First-principles data

Within GGA-PBEsol, a 2D slab of NiFeI₄ is found to have a work function of 5.0 eV.

A (001) thin film of ordered Mg₀.₅Zn₀.₅O (around 9 Å thick, {100} surface in the parent cubic setting, substitutional Cu on the outermost Zn sites) was studied in vdW-DF2, where its work function equals 5.1 eV.

Within GGA-PBEsol, a (0001) thin film of Mg₃Ag (~12 Å thick, outermost Ag replaced by Li) is found to have a work function of 3.8 eV.

Within r²SCAN, the (101̄0) surface plane of hexagonal LuS (lutetium monosulfide) [#194] (thickness t = 9.4 Å) is found to have a work function of 3.8 eV.

The (112̄0) surface plane of rhombohedral AgCrSe₂ (silver chromium diselenide) [#160] (thickness t = 5.6 Å) was studied in GGA-PBEsol, where its work function equals 5.1 eV.

A 2D slab of rhombohedral GeSb₂Se₂Te₂ [#160] (N = 2 layers) was studied in r2SCANh (remark: doubtful: the step to a band edge, which was taken from another method's bands, may not hold here), where its work function equals 4.0 eV.

Within r²SCAN, a (010)-oriented monoclinic ordered PtGe₀.₅Si₀.₅ surface [#11] (thickness t = 5.5 Å) is found to have a work function of 4.8 eV.

The (100) surface of Ru3Ir [Imm2] (5.4 Å film) was studied in GGA-PBE, where its work function equals 4.7 eV.

Within GGA-PBE, the (100) surface of PdNiSi2 [Pmn21] (10.1 Å film) is found to have a work function of 4.7 eV.

a (111)-oriented cubic ZnAl₃ surface [#221] (thickness t = 7.0 Å) was studied in GGA-PBEsol, where its work function equals 4.1 eV.

Within GGA-PBE, a (010)-oriented orthorhombic ordered W₀.₅Mo₀.₅Si₂ surface [#65] (thickness t = 15.8 Å) is found to have a work function of 4.5 eV.

a (100)-oriented monoclinic CoIrGeSi surface [#4] (thickness t = 18.8 Å) was studied in GGA-PBEsol, where its work function equals 4.7 eV.

Within GGA-PBE, the (11-20) surface of Co2NiSi6 [P-3m1] (5.7 Å film) is found to have a work function of 4.7 eV.

a (100)-oriented tetragonal Ni₂SrGe₂ surface [#139] (thickness t = 8.3 Å) was studied in GGA-PBE, where its work function equals 3.9 eV.

Within GGA-PBEsol, a (100)-oriented tetragonal WHfTe₈ surface [#89] (thickness t = 19.8 Å) is found to have a work function of 4.9 eV.

Within r²SCAN, a Cl_Ga⁰ center in a sheet of GaTiCl₆ (simulation box of 32 atoms) (remark: doubtful: the cell isn't fully relaxed) is found to have a work function of 5.8 eV.